DFT-PBEsol run on oP10-FeB4, (010) facet, 10.5 Å thick film finished: average nearest-neighbour interatomic distance = 1.742 Å, slab thickness d between the centres of the outermost atoms = 9.960 Å, closest atom–atom distance = 1.631 Å
DFT-PBEsol run on Mg4CdS5 (I-4m2), (100) facet, 8.1 Å thick film finished: average nearest-neighbour interatomic distance = 2.401 Å, slab thickness d between the centres of the outermost atoms = 6.394 Å, closest atom–atom distance = 2.363 Å
DFT-PBE run on Ni2GeSi (P21/m), (010) facet, 3.4 Å thick film finished: average nearest-neighbour interatomic distance = 2.247 Å, slab thickness d between the centres of the outermost atoms = 2.942 Å, closest atom–atom distance = 2.210 Å
DFT-PBEsol run on PdCd3, slab model of the (111) surface, ca. 7 Å thick, outermost cadmium exchanged for silver finished: average nearest-neighbour interatomic distance = 2.800 Å, thickness excluding van der Waals radii = 4.597 Å, minimum distance d_min from a substitution site to any atom in the rest of the slab = 2.850 Å
PBE+D3(BJ) run on Sn2GeSe6 (C2/m), sheet, 1 layer finished: average nearest-neighbour interatomic distance = 2.645 Å, thickness excluding van der Waals radii = 3.251 Å, unit-cell edge length a = 3.755 Å, lattice parameter b = 19.49 Å
DFT-PBEsol run on K2MgCl4 (I4/mmm), (100) surface, 7.4 Å film finished: average nearest-neighbour interatomic distance = 2.629 Å, slab thickness d between the centres of the outermost atoms = 5.448 Å, closest atom–atom distance = 2.407 Å
DFT-PBEsol run on B2 CoAl (Pm-3m), (110) facet, 12.0 Å thick film finished: average nearest-neighbour interatomic distance = 2.414 Å, slab thickness d between the centres of the outermost atoms = 10.20 Å, closest atom–atom distance = 2.370 Å
DFT-PBEsol run on alpha-GeTe (R3m), (11-20) surface, 4.2 Å film finished: average nearest-neighbour interatomic distance = 2.756 Å, slab thickness d between the centres of the outermost atoms = 2.231 Å, closest atom–atom distance = 2.756 Å
DFT-r2SCAN run on PtSn4 (Ccce), (110) facet, 5.6 Å thick film finished: average nearest-neighbour interatomic distance = 2.683 Å, slab thickness d between the centres of the outermost atoms = 4.671 Å, closest atom–atom distance = 2.661 Å
DFT-PBE run on Fe3Co2Ni (P4/mmm), (110) facet, 4.1 Å thick film finished: average nearest-neighbour interatomic distance = 2.370 Å, slab thickness d between the centres of the outermost atoms = 2.132 Å, closest atom–atom distance = 2.363 Å
DFT-PBEsol run on Ir3Rh (C2/m), (010) facet, 4.1 Å thick film finished: average nearest-neighbour interatomic distance = 2.537 Å, slab thickness d between the centres of the outermost atoms = 2.514 Å, closest atom–atom distance = 2.475 Å
DFT-PBEsol run on HfSi (P63/mmc), (10-10) facet, 6.4 Å thick film finished: average nearest-neighbour interatomic distance = 2.643 Å, slab thickness d between the centres of the outermost atoms = 5.047 Å, closest atom–atom distance = 2.640 Å
DFT-PBEsol run on PdNi4 (R-3m), (10-11) facet, 4.4 Å thick film finished: average nearest-neighbour interatomic distance = 2.363 Å, slab thickness d between the centres of the outermost atoms = 3.592 Å, closest atom–atom distance = 2.310 Å
DFT-PBEsol run on NiFe (R-3m), (11-20) facet, 7.4 Å thick film finished: average nearest-neighbour interatomic distance = 2.392 Å, slab thickness d between the centres of the outermost atoms = 6.123 Å, closest atom–atom distance = 2.373 Å
DFT-PBEsol run on TiPdSi (F-43m), (110) surface, 4.1 Å film finished: average nearest-neighbour interatomic distance = 2.421 Å, slab thickness d between the centres of the outermost atoms = 2.286 Å, closest atom–atom distance = 2.378 Å
DFT-PBE run on Al2PAs (P3m1), (11-20) facet, 9.9 Å thick film finished: average nearest-neighbour interatomic distance = 2.383 Å, slab thickness d between the centres of the outermost atoms = 8.515 Å, closest atom–atom distance = 2.317 Å
DFT-PBE run on InGaPSb (R3m), (11-20) facet, 6.4 Å thick film finished: average nearest-neighbour interatomic distance = 2.537 Å, slab thickness d between the centres of the outermost atoms = 5.243 Å, closest atom–atom distance = 2.402 Å
DFT-PBEsol run on orthorhombic NiGe (Pnma), (010) facet, 5.2 Å thick film finished: average nearest-neighbour interatomic distance = 2.311 Å, slab thickness d between the centres of the outermost atoms = 3.361 Å, closest atom–atom distance = 2.308 Å
DFT-PBEsol run on NiCu3 (R-3m), (11-20) facet, 5.0 Å thick film finished: average nearest-neighbour interatomic distance = 2.405 Å, slab thickness d between the centres of the outermost atoms = 3.617 Å, closest atom–atom distance = 2.354 Å
DFT-PBE run on SnGeS2, sheet finished: average nearest-neighbour interatomic distance = 2.473 Å, thickness excluding van der Waals radii = 2.941 Å, unit-cell edge length a = 5.797 Å, lattice parameter b = 5.827 Å, average distance from Ge to its 3 nearest neighbors = 2.461 Å, average distance from Sn to its 3 nearest neighbors = 2.713 Å
DFT-PBEsol run on HfOS (P213), (001) facet, 5.6 Å thick film finished: average nearest-neighbour interatomic distance = 2.092 Å, slab thickness d between the centres of the outermost atoms = 4.268 Å, closest atom–atom distance = 1.899 Å
PBE+D3(BJ) run on Cu2SeTe (Pmm2), isolated sheet, 1-layer slab finished: average nearest-neighbour interatomic distance = 2.481 Å, thickness excluding van der Waals radii = 3.739 Å, unit-cell edge length a = 3.068 Å, lattice parameter b = 3.912 Å
r2SCAN+D3(BJ) run on Hf2Sn2S3Se5 (Cm), sheet, 2 layers finished: average nearest-neighbour interatomic distance = 2.608 Å, thickness excluding van der Waals radii = 9.529 Å, avg. interlayer spacing = 6.177 Å
DFT-PBEsol run on TiSi (Cmmm), (010) surface, 12.3 Å film finished: average nearest-neighbour interatomic distance = 2.624 Å, slab thickness d between the centres of the outermost atoms = 10.42 Å, closest atom–atom distance = 2.623 Å
DFT-PBEsol run on TiNbO4 (Cmmm), (100) facet, 6.6 Å thick film finished: average nearest-neighbour interatomic distance = 1.896 Å, slab thickness d between the centres of the outermost atoms = 6.220 Å, closest atom–atom distance = 1.808 Å
DFT-PBEsol run on wurtzite MgTe, (11-20) facet, 6.8 Å thick film finished: average nearest-neighbour interatomic distance = 2.739 Å, slab thickness d between the centres of the outermost atoms = 4.906 Å, closest atom–atom distance = 2.717 Å
DFT-PBEsol run on ZrGeO4, slab model of the (001) surface, ca. 10 Å thick, outermost oxygen exchanged for selenium finished: average nearest-neighbour interatomic distance = 1.940 Å, thickness excluding van der Waals radii = 11.43 Å, minimum distance d_min from a substitution site to any atom in the rest of the slab = 2.323 Å
DFT-PBEsol run on Cr4S3OBr4, sheet finished: average nearest-neighbour interatomic distance = 2.283 Å, thickness excluding van der Waals radii = 5.604 Å, unit-cell edge length a = 6.837 Å, lattice parameter b = 8.995 Å, average distance from S to its 4 nearest neighbors = 2.341 Å, average distance from O to its 4 nearest neighbors = 2.109 Å
DFT (LDA) run on NiCuIn (P3m1), (11-20) facet, 6.3 Å thick film finished: average nearest-neighbour interatomic distance = 2.498 Å, slab thickness d between the centres of the outermost atoms = 4.956 Å, closest atom–atom distance = 2.411 Å
DFT-PBE run on WC-type MoN (P-6m2), (11-20) surface, 7.2 Å film finished: average nearest-neighbour interatomic distance = 2.122 Å, slab thickness d between the centres of the outermost atoms = 5.613 Å, closest atom–atom distance = 2.069 Å
DFT-PBE run on CdZnSSe (P3m1), (11-20) facet, 8.2 Å thick film finished: average nearest-neighbour interatomic distance = 2.414 Å, slab thickness d between the centres of the outermost atoms = 7.011 Å, closest atom–atom distance = 2.295 Å
DFT-PBEsol run on rutile MoO2 (P42/mnm), (001) facet, 4.7 Å thick film finished: average nearest-neighbour interatomic distance = 1.867 Å, slab thickness d between the centres of the outermost atoms = 2.761 Å, closest atom–atom distance = 1.848 Å